Calculated properties

formula; system; theory; remark; result
amorphous InGaZnO4 of low density (4.75 g/cm³); In atom (bonded to 5 O at 2.03 to 2.28 Å), defect-free, quenched sample 1; LAK on r2SCAN geometries; "such values missed their lab check, which had only other elements; a learned potential made the glass"; C_Q(¹¹⁵In) 229 MHz
amorphous SiO2 with 4.1 OH per nm²; "bis(tert-butylimido)bis(dimethylamido)molybdenum adsorbed on a full inhibitor layer of acetic acid (bound by AcOH + OH* → C2H3O2* + H2O; 3.4 per nm²), 1.45 nm² cell"; transition-state theory on r2SCAN+rVV10; "not checked against measurements; one patch of a glass that a learned potential made; the slab has a lower form; with estimated vibrations"; "Arrhenius activation energy for molecular desorption (250 °C) 0.77 eV; log10 of the pre-exponential factor for molecular desorption in s⁻¹ at 250 °C 19.7; log10 k_des (k_des in s⁻¹) for desorption of the intact molecule at 150 °C 10.6; log10 k_des (k_des in s⁻¹) for desorption of the intact molecule at 250 °C 12.3"